| Compound | Functional | Result |
|---|---|---|
| interface of In0.625Al0.375As0.625Sb0.375 with GaSb, coherently strained to (001)-oriented GaSb | HSE06+SOC | electron barrier from the first layer into the second 0.304 eV; hole barrier from the first layer into the second -0.490 eV; theoretical first layer's gap 0.775 eV; theoretical second layer's gap 0.589 eV |
| Hf3Si2(100) (P4/mbm) covered by FeNi3(100) (Pm-3m) | r2SCAN+rVV10 | work of separation 4.55 J/m²; shortest distance across 2.27 Å; contact potential 0.58 eV |